Calculations on polar o-Hf<sub>0.5</sub>Zr<sub>0.5</sub>O<sub>2</sub> co-doped on the cation sublattice with Sr (3.12%) and Ta (6.25%) (stress-free, one quasi-random Zr15Hf14Ta2SrO64 cell, uniform polarization reversal through the tetragonal structure) with DFT (PBEsol) (remark: the same calculation in r2SCAN+rVV10 missed its lab check; real films switch at far lower fields) yield an E<sub>c</sub>,int from the path's maximum slope, forward direction of 13.1 MV/cm and a theoretical intrinsic coercivity from the steepest slope of the polarization-reversal path, backward of 12.9 MV/cm.
With HSE06 ΔSCF on r2SCAN geometries, we obtain for an O atom (neighbours Ga at 1.83 Å (which has 4 O), Ga at 1.86 Å (4 O), In at 2.27 Å (5 O); 3.31 Å from the defect) at an O vacancy (charge 0; the missing O was bonded to 3 Ga; nearest metals Ga at 1.7 Å, Ga at 2.2 Å, Ga at 2.2 Å, Ga at 3.4 Å and Ga at 3.5 Å) in amorphous In-Ga oxide (In:Ga = 1:5) (remark: not checked against measurements; a learned potential made the glass; includes a lasting rearrangement of the glass) an E<sub>B</sub>(O 1s) − ⟨E<sub>B</sub>(O 1s, defect-free film)⟩ of 0.27 eV.